Crystal & Symmetry & Functional & Result \\
\hline
orthorhombic Mg$_{3}$Pt$_{2}$Cu & Cmmm & r²SCAN & d$_{NN}$(Mg–Pt) 2.69 Å; d$_{NN}$(Mg–Cu) 2.72 Å \\
rhombohedral BaHgF$_{6}$ & R-3m & r²SCAN & magnetic moment 0.0 μ_B/atom \\
tetragonal LiCaSnN & I4mm & r²SCAN & reflectivity (450 nm) 36 %; reflectivity (550 nm) 37 %; reflectivity (633 nm) 54 %; reflectivity (650 nm) 55 % \\
monoclinic Li(NH$_{3}$)B$_{3}$H$_{8}$ & Cc & r2SCAN+rVV10 & electron effective mass 1.10 m_e \\
C6H4F2 & P21/c & r2SCAN+rVV10 & cell volume per atom 10 Å3/atom \\
tetragonal Mg$_{3}$WRh$_{4}$ & I4/mmm & r²SCAN & N(E$_{F}$) with SOC 0.23 per eV per atom; SOC-corrected cohesive energy 4.68 eV per atom \\
orthorhombic Na$_{4}$P$_{2}$O$_{7}$ & P2$_{1}$2$_{1}$2$_{1}$ & r²SCAN & calculated lowest direct bandgap 5.27 eV \\
C24H20Mn3N10O10 & P-1 & r2SCAN+rVV10 shifted to the HSE06 gap & index of refraction at 24° to the a-axis for a wavelength of 589 nm 1.59; n(589 nm) at 34° from the b axis 1.84; n at 589 nm along the indicatrix axis 59° from the crystallographic c axis 2.06 \\